With a mean-field microkinetic model on optB88-vdW//rev-vdW-DF2 (worse than guessing on published processes), we obtain for thermally driven atomic layer deposition of Ni₂Si via consecutive NiCl₂, SiHCl₃ and H₂ doses on (100)-oriented, nickel-terminated δ-Ni₂Si (unit cell with b < a < c) (doses: 10 Pa for 2 s then 100 Pa for 10 s then 100 Pa for 10 s, with 5 s purges) (remark: this model missed its lab check; growth from the precursor alone may be false; saturation is unsure, as dense layers rebuild the surface; self-limited growth; the amount may depend on the film's assumed reach) a net areal density of Ni atoms added per cycle at 200 °C of 15 atoms/nm², a net areal density of Si atoms added per cycle at 200 °C of 7.5 atoms/nm², a net areal density of Ni atoms added per cycle at 300 °C of 22 atoms/nm², a net areal density of Si atoms added per cycle at 300 °C of 11 atoms/nm², a net areal density of Ni atoms added per cycle at 400 °C of 23 atoms/nm² and a net areal density of Si atoms added per cycle at 400 °C of 11 atoms/nm².
With a mean-field microkinetic model on r2SCAN+rVV10//rev-vdW-DF2 (worse than guessing on published processes), we obtain for thermal ALD of NiSi on Ni/Si-terminated NiSi(111) from Ni(iPr-dad)2, then SiH2I2 (doses: 10 Pa for 2 s then 100 Pa for 10 s, with 5 s purges, iPr-dad: 1,4-diisopropyl-1,4-diazabutadiene) (remark: this model missed its lab check; growth from the precursor alone may be false; the model has no sink for the precursor's carbon, so any that stays limits growth; some by-products' volatility is assumed; no growth of NiSi, with solid SiC favoured; that may be false, as this functional puts deposition too far uphill; not yet steady) a net areal density of Ni atoms added per cycle at 400 °C of 0.00 atoms/nm² and a net areal density of Si atoms added per cycle at 400 °C of 0.0064 atoms/nm².